Simulation summary

r²SCAN+rVV10 run on single Ni atom on freestanding pristine monolayer 1T-TiS2, at the energy maximum along the penetration reaction coordinate finished: deformation energy of the sheet = 1.95 eV
r²SCAN+rVV10 run on single Sb adatom on a free-standing pristine 1H-MoTe2 monolayer, at the energy maximum along the penetration reaction coordinate finished: deformation energy of the sheet = 4.77 eV
r²SCAN+rVV10 run on lone iron adatom on suspended monolayer graphene with a subnanometre one-ring pore (six C atoms removed) whose 6 edge atoms are each capped by one hydrogen atom, at the energy maximum along the penetration reaction coordinate (remark: a lower path may be missing) finished: deformation energy of the sheet = 1.60 eV
r²SCAN+rVV10 run on one Pt atom on defect-free freestanding single-layer GaSe, at the energy maximum along the penetration reaction coordinate finished: deformation energy of the sheet = 2.60 eV
r²SCAN+rVV10 run on one Cr atom on free-standing graphene with a six-atom hole (one ring) whose 6 rim atoms each carry one F, at the transition state for passing through finished: deformation energy of the sheet = 2.04 eV
r²SCAN+rVV10 run on single Mn atom on freestanding 1H-MoSe2 monolayer with one Se vacancy in the top Se layer, at the energy maximum along the penetration reaction coordinate finished: deformation energy of the sheet = 3.28 eV
r²SCAN+rVV10 run on single Bi atom on suspended 1H-MoS2 monolayer with a 21.8° 5-7 tilt grain boundary having Mo-Mo bonds, at the energy maximum along the penetration reaction coordinate finished: deformation energy of the sheet = 3.47 eV
r²SCAN+rVV10 run on one Na atom on free-standing monolayer h-BN with a single B vacancy whose 3 rim atoms are replaced by O, at the transition state for passing through finished: deformation energy of the sheet = 2.77 eV
r²SCAN+rVV10 run on one Re atom on free-standing graphene with a four-atom hole (one C and its three neighbours) whose 6 rim atoms each carry one H, at the transition state for passing through finished: deformation energy of the sheet = 7.60 eV
r²SCAN+rVV10 run on lone nickel atom on a free-standing one-layer 1H-MoSe2 membrane with a small pore of two neighbouring missing Se columns, at the energy maximum along the penetration reaction coordinate finished: deformation energy of the sheet = 0.26 eV
r²SCAN+rVV10 run on single Sn adatom on a free-standing h-BN monolayer containing a single N vacancy, at the energy maximum along the penetration reaction coordinate finished: deformation energy of the sheet = 7.86 eV
r²SCAN+rVV10 run on one Pb atom on a defect-free, freestanding hexagonal SiO2 bilayer, at the energy maximum along the penetration reaction coordinate finished: deformation energy of the sheet = 0.79 eV
r²SCAN+rVV10 run on Pt adatom on free-standing O-doped 1H-WSe2 monolayer (one upper-face Se replaced by O), at the energy maximum along the penetration reaction coordinate finished: deformation energy of the sheet = 5.86 eV
rev-vdW-DF2 run on one Pt atom on free-standing pristine monolayer 1H-NbS2, at the transition state for passing through finished: deformation energy of the sheet = 4.42 eV
r²SCAN+rVV10 run on Bi adatom on a free-standing GaS monolayer containing a single top-layer S vacancy, at the energy maximum along the penetration reaction coordinate finished: deformation energy of the sheet = 5.66 eV
r²SCAN+rVV10 run on single Ta atom on freestanding monolayer h-BN with a divacancy, at the energy maximum along the penetration reaction coordinate finished: deformation energy of the sheet = 2.30 eV
rev-vdW-DF2 run on one Re atom on free-standing monolayer 1H-TaS2 with one S vacancy in the upper face, at the transition state for passing through finished: deformation energy of the sheet = 3.73 eV